Simulation summary

Crystal, Symmetry, System, Theory, Remark, Result, measured
Cs2LiInCl6, Fm-3m, "neutral Cs vacancy, 30-atom cell", DFT (PBEsol), doubtful, net spin magnetization integrated over the cell 0.096 μ_B; maximum local spin moment 0.013 μ_B, -
CdS, P63mc, "(10-10) surface, 7.3 Å film", hybrid DFT (HSE06), -, calculated minimum vertical band gap 2.346 eV, "bulk CdS (sphalerite, F-43m): band gap = 2.42 eV (298 K)"
PtCo₂Fe₃, P4/mmm, -, DFT (PBEsol), -, average DOS within approximately ±0.4 eV of the Fermi level 0.987 states/eV per atom; electron spin polarization in an energy window around E_F -49.15 %; maximum local spin moment 2.738 μ_B, -
ordered Sn₀.₂Si₀.₈C, P3m1, "N substitutional on C (N_C) (site 4 of 5), site fraction 1/15", DFT (PBEsol), doubtful: it includes the strain energy of another functional's geometry, ΔE_sub -0.3 eV, -